| formula | symmetry | functional | C44 [GPa] | Poisson's ratio (Voigt–Reuss–Hill average) | isotropic aggregate VP [km s⁻¹] | aggregate shear-wave velocity VS [km s⁻¹] | θD^el [K] |
|---|---|---|---|---|---|---|---|
| V2NiCoP4 | P-3m1 | SevenNet-l3i5 (machine-learned potential) | 112.4 | 0.341 | 7.213 | 3.543 | 506.0 |
| TaCrMo2N4 | P-3m1 | MACE-MPA-0 (machine-learned potential) | 150.0 | 0.317 | 7.818 | 4.048 | 628.3 |
| SrAg3Al2 | P6/mmm | SevenNet-0 (machine-learned potential) | 22.13 | 0.354 | 3.767 | 1.789 | 215.9 |
| Y3Al9N2 | P-3m1 | SevenNet-l3i5 (machine-learned potential) | 30.27 | 0.278 | 4.819 | 2.671 | 335.0 |